DFT results

crystal	space group	case	method	calculated widest band gap in the vicinity of the Fermi level [eV]	calculated electronic gap between occupied and empty levels [eV]
TiGeO4	P2/c	Nb substitutional on Ti (Nb(Ti)), 1 in every 4 substituted	HSE06	3.852	0.000